DFT results

hydroxyl-terminated monoclinic HfO2 (-111) (terminal OH: 2.3 nm⁻², bridging OH: 2.3 nm⁻², H2O: 2.3 nm⁻²), surface O atom (bonded to H and 3 Hf; donating an H bond to S; 1.3 Å below the adsorbate-free surface's top heavy atom) beside reacted H2S (split into SH (on Hf) and H (on O)), 0.76 nm⁻² coverage by r2SCAN ΔSCF on r2SCAN+rVV10 geometries (remark: its lab check passed, but had no case like this; other products may be lower) => E_B(O 1s) (adsorbate-free surface E_vac = 0, calibrated to one experimental line) 536.13 eV, E_B(O 1s) − E_B(substrate O 1s) 1.39 eV, initial-state O 1s chemical shift referenced to the substrate signal 0.81 eV, O 1s XPS shift due to final-state effects, measured from the substrate's own peak 0.58 eV